HSE06 (partly with r²SCAN force constants) + T-matrix and Boltzmann transport predicts that the hydrogen interstitial in 3C-SiC (F-43m, No. 216) (charge -1, no free-carrier scattering, 1e20 defects/cm³) (remark: the same calculation in r2SCAN missed its lab check on dopants that give free carriers; the defect's scattering is probably a little low; may not be converged in the phonon mesh) has a reduction of the lattice thermal conductivity at 300 K of 36 % and an added thermal resistivity at 300 K of 1.0 m K/kW.